tetragonal CuAgCoBr4 (I-4, No. 82), uniaxial strain ∥ [110]: +3%
functional: PBEsol+DMFT
largest persistent d-electron local moment in the paramagnet: 2.901 Bohr magnetons
largest equal-time local magnetic moment of any d shell: 2.921 Bohr magnetons